Relaxed structures from a DFT study of an adlayer of Me-amd on Al/Cu-terminated η2-CuAl(001) (axes b < c < a)

They can include metastable forms and reference structures, such as a clean host or a free molecule. Learned potentials proposed many of the starting structures, and made any amorphous part.

A slab (Al72Cu66), relaxed in rev-vdW-DF2 with the first 96 atoms held:
138
Lattice="12.7364 0 0 -3.9308 11.6078 0 0 0 30" pbc="T T F"
Al 2.988 1.012 6
Al 9.356 1.012 6
Cu 0.957 2.48 6.026
Cu 7.325 2.48 6.026
Al 1.677 4.881 6
Al 8.045 4.881 6
Cu -0.354 6.35 6.026
Cu 6.015 6.35 6.026
Al 0.367 8.75 6
Al 6.735 8.75 6
Cu -1.664 10.219 6.026
Cu 4.704 10.219 6.026
Al 0.236 0.08 6.053
Al 6.604 0.08 6.053
Al -1.074 3.949 6.053
Al 5.294 3.949 6.053
Al -2.385 7.819 6.053
Al 3.984 7.819 6.053
Cu 3.058 3.192 7.314
Cu 9.426 3.192 7.314
Cu 1.748 7.061 7.314
Cu 8.116 7.061 7.314
Cu 0.438 10.931 7.314
Cu 6.806 10.931 7.314
Cu 5.284 1.789 7.399
Cu 11.652 1.789 7.399
Cu 3.973 5.659 7.399
Cu 10.341 5.659 7.399
Cu 2.663 9.528 7.399
Cu 9.031 9.528 7.399
Al 0.909 2.464 8.638
Al 7.277 2.464 8.638
Al -0.401 6.334 8.638
Al 5.967 6.334 8.638
Al -1.711 10.203 8.638
Al 4.657 10.203 8.638
Al 3.487 1.181 8.86
Al 9.855 1.181 8.86
Al 2.177 5.05 8.86
Al 8.545 5.05 8.86
Al 0.866 8.919 8.86
Al 7.235 8.919 8.86
Al 4.754 3.767 9.083
Al 11.123 3.767 9.083
Al 3.444 7.636 9.083
Al 9.812 7.636 9.083
Al 2.134 11.505 9.083
Al 8.502 11.505 9.083
Cu 1.69 0.572 10.321
Cu 8.059 0.572 10.321
Cu 0.38 4.442 10.321
Cu 6.748 4.442 10.321
Cu -0.93 8.311 10.321
Cu 5.438 8.311 10.321
Cu 2.605 3.039 10.406
Cu 8.974 3.039 10.406
Cu 1.295 6.908 10.406
Cu 7.663 6.908 10.406
Cu -0.015 10.777 10.406
Cu 6.353 10.777 10.406
Al 3.986 1.35 11.72
Al 10.354 1.35 11.72
Al 0.37 2.282 11.668
Al 6.738 2.282 11.668
Cu 4.707 3.75 11.694
Cu 11.075 3.75 11.694
Al 2.676 5.219 11.72
Al 9.044 5.219 11.72
Al -0.941 6.151 11.668
Al 5.427 6.151 11.668
Cu 3.397 7.62 11.694
Cu 9.765 7.62 11.694
Al 1.366 9.088 11.72
Al 7.734 9.088 11.72
Al -2.251 10.02 11.668
Al 4.117 10.02 11.668
Cu 2.086 11.489 11.694
Cu 8.455 11.489 11.694
Cu 1.75 0.593 12.982
Cu 8.119 0.593 12.982
Cu 0.44 4.462 12.982
Cu 6.808 4.462 12.982
Cu -0.87 8.331 12.982
Cu 5.498 8.331 12.982
Cu 2.666 3.059 13.067
Cu 9.034 3.059 13.067
Cu 1.355 6.928 13.067
Cu 7.723 6.928 13.067
Cu 0.045 10.798 13.067
Cu 6.413 10.798 13.067
Al 4.659 3.734 14.305
Al 11.028 3.734 14.305
Al 3.349 7.604 14.305
Al 9.717 7.604 14.305
Al 2.039 11.473 14.305
Al 8.407 11.473 14.305
Al 0.852 2.442 14.548
Al 7.223 2.443 14.55
Al -0.456 6.313 14.548
Al 5.912 6.314 14.549
Al -1.766 10.184 14.55
Al 4.6 10.182 14.548
Al 3.425 1.163 14.776
Al 9.796 1.159 14.774
Al 2.117 5.027 14.775
Al 8.485 5.031 14.775
Al 0.806 8.899 14.775
Al 7.174 8.901 14.773
Cu 5.437 1.84 16.08
Cu 11.806 1.838 16.081
Cu 4.126 5.709 16.08
Cu 10.496 5.709 16.08
Cu 2.816 9.578 16.08
Cu 9.184 9.579 16.08
Cu 1.219 0.412 16.176
Cu 7.588 0.41 16.173
Cu -0.088 4.279 16.17
Cu 6.279 4.28 16.169
Cu 4.968 8.149 16.172
Cu -1.399 8.15 16.17
Al 3.989 3.505 17.156
Al 10.357 3.504 17.154
Al 2.681 7.375 17.159
Al 9.047 7.374 17.154
Al 1.371 11.244 17.159
Al 7.74 11.244 17.166
Cu 3.327 1.125 17.293
Cu 9.693 1.123 17.293
Al 1.329 2.603 17.321
Al 7.695 2.604 17.322
Cu 2.015 4.993 17.292
Cu 8.383 4.992 17.292
Al 0.019 6.473 17.32
Al 6.385 6.471 17.322
Cu 0.705 8.862 17.292
Cu 7.072 8.861 17.292
Al -1.291 10.343 17.32
Al 5.079 10.343 17.318
